## Si, Taᵢ defect, q = +2, S = 3/2, without phonon–carrier scattering, n_def = 1×10²⁰ cm⁻³
HSE06 (partly with r2SCAN force constants) + T-matrix and Boltzmann transport results
remark: the same calculation in r2SCAN missed its lab check on dopants that give free carriers; leaves out scattering by the defect's spin or reorientation
average inverse relaxation time for phonon-defect scattering at 1 THz (force-constant change ΔK only): 0.020 ns⁻¹
average inverse relaxation time for phonon-defect scattering at 1.5 THz (force-constant change ΔK only): 0.11 ns⁻¹
average inverse relaxation time for phonon-defect scattering at 2 THz (force-constant change ΔK only): 0.44 ns⁻¹
average inverse relaxation time for phonon-defect scattering at 3 THz (force-constant change ΔK only): 6.4 ns⁻¹
average inverse relaxation time for phonon-defect scattering at 4 THz (force-constant change ΔK only): 87 ns⁻¹
average inverse relaxation time for phonon-defect scattering at 6 THz (force-constant change ΔK only): 170 ns⁻¹

## α-Al₂O₃, Siᵢ defect, q = +2, defect density 1×10²⁰ cm⁻³, without phonon-carrier scattering
PBEsol (partly with r2SCAN force constants) + T-matrix and Boltzmann transport results
remark: the same calculation in r2SCAN missed its lab check on dopants that give free carriers; the defect's scattering is probably a little low
average inverse relaxation time for phonon-defect scattering at 2 THz (force-constant change ΔK only): 3.1 ns⁻¹
average inverse relaxation time for phonon-defect scattering at 3 THz (force-constant change ΔK only): 19 ns⁻¹
average inverse relaxation time for phonon-defect scattering at 4 THz (force-constant change ΔK only): 90 ns⁻¹
average inverse relaxation time for phonon-defect scattering at 6 THz (force-constant change ΔK only): 370 ns⁻¹
average inverse relaxation time for phonon-defect scattering at 8 THz (force-constant change ΔK only): 300 ns⁻¹
average inverse relaxation time for phonon-defect scattering at 12 THz (force-constant change ΔK only): 280 ns⁻¹

## zinc-blende GaSb in F-43m, interstitial H, charge +1, no free-carrier scattering, 1e20 defects/cm³
r2SCAN + T-matrix and Boltzmann transport results
remark: this method missed its lab check on dopants that give free carriers; the defect's scattering is probably a little low; rough, as an atom is too loosely held to be harmonic
average inverse relaxation time for phonon-defect scattering at 0.5 THz (force-constant change ΔK only): 0.031 ns⁻¹
average inverse relaxation time for phonon-defect scattering at 1 THz (force-constant change ΔK only): 0.86 ns⁻¹
average inverse relaxation time for phonon-defect scattering at 1.5 THz (force-constant change ΔK only): 37 ns⁻¹
average inverse relaxation time for phonon-defect scattering at 2 THz (force-constant change ΔK only): 21 ns⁻¹
average inverse relaxation time for phonon-defect scattering at 3 THz (force-constant change ΔK only): 2.2 ns⁻¹

## C in Fd-3m, Bi on C's site, neutral, 1 unpaired electron, 1e20 defects/cm³
r2SCAN + T-matrix and Boltzmann transport results
remark: this method missed its lab check; leaves out scattering by the defect's spin or reorientation
average inverse relaxation time for phonon-defect scattering at 4 THz (force-constant change ΔK only): 2.1 ns⁻¹
average inverse relaxation time for phonon-defect scattering at 6 THz (force-constant change ΔK only): 17 ns⁻¹
average inverse relaxation time for phonon-defect scattering at 8 THz (force-constant change ΔK only): 160 ns⁻¹
average inverse relaxation time for phonon-defect scattering at 12 THz (force-constant change ΔK only): 240 ns⁻¹
average inverse relaxation time for phonon-defect scattering at 16 THz (force-constant change ΔK only): 140 ns⁻¹
average inverse relaxation time for phonon-defect scattering at 24 THz (force-constant change ΔK only): 120 ns⁻¹

## InN, Mo_{In} defect, q = +3, defect density 1×10²⁰ cm⁻³, without phonon-carrier scattering
HSE06 (partly with r2SCAN force constants) + T-matrix and Boltzmann transport results
remark: the same calculation in r2SCAN missed its lab check on dopants that give free carriers; the defect's scattering is probably a little low; the change in the bonds probably reaches beyond the atoms calculated; from a small supercell, whose images affect the defect strongly
average inverse relaxation time for phonon-defect scattering at 0.5 THz (force-constant change ΔK only): 0.021 ns⁻¹
average inverse relaxation time for phonon-defect scattering at 1 THz (force-constant change ΔK only): 0.37 ns⁻¹
average inverse relaxation time for phonon-defect scattering at 1.5 THz (force-constant change ΔK only): 2.3 ns⁻¹
average inverse relaxation time for phonon-defect scattering at 2 THz (force-constant change ΔK only): 9.0 ns⁻¹
average inverse relaxation time for phonon-defect scattering at 3 THz (force-constant change ΔK only): 73 ns⁻¹
average inverse relaxation time for phonon-defect scattering at 4 THz (force-constant change ΔK only): 91 ns⁻¹

## 4H-SiC in P63mc, Li on C's site, 4H polytype, quasi-cubic (k) C site, charge +1, Li relaxed off the site, like an interstitial beside a vacancy, no free-carrier scattering, 1e20 defects/cm³
HSE06 (partly with r2SCAN force constants) + T-matrix and Boltzmann transport results
remark: the same calculation in r2SCAN missed its lab check on dopants that give free carriers; the defect's scattering is probably a little low; from a small supercell, whose images affect the defect strongly
average inverse relaxation time for phonon-defect scattering at 2 THz (force-constant change ΔK only): 1.3 ns⁻¹
average inverse relaxation time for phonon-defect scattering at 3 THz (force-constant change ΔK only): 9.6 ns⁻¹
average inverse relaxation time for phonon-defect scattering at 4 THz (force-constant change ΔK only): 59 ns⁻¹
average inverse relaxation time for phonon-defect scattering at 6 THz (force-constant change ΔK only): 260 ns⁻¹
average inverse relaxation time for phonon-defect scattering at 8 THz (force-constant change ΔK only): 160 ns⁻¹
average inverse relaxation time for phonon-defect scattering at 12 THz (force-constant change ΔK only): 170 ns⁻¹

## wurtzite GaN in P63mc, Cr on Ga's site, neutral, 3 unpaired electrons, 1e20 defects/cm³
HSE06 (partly with r2SCAN force constants) + T-matrix and Boltzmann transport results
remark: the same calculation in r2SCAN missed its lab check; leaves out scattering by the defect's spin or reorientation; from a small supercell, whose images affect the defect strongly; the force constants are rough
average inverse relaxation time for phonon-defect scattering at 1 THz (force-constant change ΔK only): 0.30 ns⁻¹
average inverse relaxation time for phonon-defect scattering at 1.5 THz (force-constant change ΔK only): 1.7 ns⁻¹
average inverse relaxation time for phonon-defect scattering at 2 THz (force-constant change ΔK only): 6.5 ns⁻¹
average inverse relaxation time for phonon-defect scattering at 3 THz (force-constant change ΔK only): 47 ns⁻¹
average inverse relaxation time for phonon-defect scattering at 4 THz (force-constant change ΔK only): 54 ns⁻¹
average inverse relaxation time for phonon-defect scattering at 6 THz (force-constant change ΔK only): 18 ns⁻¹

## ZnSe, Hᵢ defect, q = +1, defect density 1×10²⁰ cm⁻³, without phonon-carrier scattering
HSE06 (partly with r2SCAN force constants) + T-matrix and Boltzmann transport results
remark: the same calculation in r2SCAN missed its lab check on dopants that give free carriers; the defect's scattering is probably a little low; rough, as an atom is too loosely held to be harmonic
average inverse relaxation time for phonon-defect scattering at 0.5 THz (force-constant change ΔK only): 0.52 ns⁻¹
average inverse relaxation time for phonon-defect scattering at 1 THz (force-constant change ΔK only): 28 ns⁻¹
average inverse relaxation time for phonon-defect scattering at 1.5 THz (force-constant change ΔK only): 80 ns⁻¹
average inverse relaxation time for phonon-defect scattering at 2 THz (force-constant change ΔK only): 50 ns⁻¹
average inverse relaxation time for phonon-defect scattering at 3 THz (force-constant change ΔK only): 42 ns⁻¹

## Ge, Te_{Ge} defect, 1 × 10²⁰ cm⁻³ defects in the +1 charge state, 1 unpaired electron each, excluding scattering by free carriers
HSE06 (partly with r2SCAN force constants) + T-matrix and Boltzmann transport results
remark: the same calculation in r2SCAN missed its lab check on dopants that give free carriers; leaves out scattering by the defect's spin or reorientation; from a small supercell, whose images affect the defect strongly
average inverse relaxation time for phonon-defect scattering at 0.5 THz (force-constant change ΔK only): 0.055 ns⁻¹
average inverse relaxation time for phonon-defect scattering at 1 THz (force-constant change ΔK only): 1.0 ns⁻¹
average inverse relaxation time for phonon-defect scattering at 1.5 THz (force-constant change ΔK only): 9.1 ns⁻¹
average inverse relaxation time for phonon-defect scattering at 2 THz (force-constant change ΔK only): 55 ns⁻¹
average inverse relaxation time for phonon-defect scattering at 3 THz (force-constant change ΔK only): 28 ns⁻¹
average inverse relaxation time for phonon-defect scattering at 4 THz (force-constant change ΔK only): 12 ns⁻¹

## ZnInGaO4 in R3m, Gd on Zn's site, ordered model, charge +1, no free-carrier scattering, 1e20 defects/cm³
HSE06 (partly with r2SCAN force constants) + T-matrix and Boltzmann transport results
remark: the same calculation in r2SCAN missed its lab check on dopants that give free carriers; the defect's scattering is probably a little low; the real, disordered material conducts heat much less well
average inverse relaxation time for phonon-defect scattering at 0.5 THz (force-constant change ΔK only): 0.062 ns⁻¹
average inverse relaxation time for phonon-defect scattering at 1 THz (force-constant change ΔK only): 0.98 ns⁻¹
average inverse relaxation time for phonon-defect scattering at 1.5 THz (force-constant change ΔK only): 8.5 ns⁻¹
average inverse relaxation time for phonon-defect scattering at 2 THz (force-constant change ΔK only): 12 ns⁻¹
average inverse relaxation time for phonon-defect scattering at 3 THz (force-constant change ΔK only): 53 ns⁻¹
average inverse relaxation time for phonon-defect scattering at 4 THz (force-constant change ΔK only): 23 ns⁻¹

## ZnTe, C_{Te} defect, q = -2, defect density 1×10²⁰ cm⁻³, without phonon-carrier scattering
PBEsol (partly with r2SCAN force constants) + T-matrix and Boltzmann transport results
remark: the same calculation in r2SCAN missed its lab check on dopants that give free carriers; the defect's scattering is probably a little low
average inverse relaxation time for phonon-defect scattering at 0.5 THz (force-constant change ΔK only): 0.088 ns⁻¹
average inverse relaxation time for phonon-defect scattering at 1 THz (force-constant change ΔK only): 2.2 ns⁻¹
average inverse relaxation time for phonon-defect scattering at 1.5 THz (force-constant change ΔK only): 42 ns⁻¹
average inverse relaxation time for phonon-defect scattering at 2 THz (force-constant change ΔK only): 77 ns⁻¹

## wurtzite AlN in P63mc, Ti on Al's site, charge -1, 2 unpaired electrons, no free-carrier scattering, 1e20 defects/cm³
PBEsol (partly with r2SCAN force constants) + T-matrix and Boltzmann transport results
remark: the same calculation in r2SCAN missed its lab check on dopants that give free carriers; the defect's scattering is probably a little low; leaves out scattering by the defect's spin or reorientation
average inverse relaxation time for phonon-defect scattering at 2 THz (force-constant change ΔK only): 0.80 ns⁻¹
average inverse relaxation time for phonon-defect scattering at 3 THz (force-constant change ΔK only): 5.2 ns⁻¹
average inverse relaxation time for phonon-defect scattering at 4 THz (force-constant change ΔK only): 27 ns⁻¹
average inverse relaxation time for phonon-defect scattering at 6 THz (force-constant change ΔK only): 130 ns⁻¹
average inverse relaxation time for phonon-defect scattering at 8 THz (force-constant change ΔK only): 97 ns⁻¹
average inverse relaxation time for phonon-defect scattering at 12 THz (force-constant change ΔK only): 81 ns⁻¹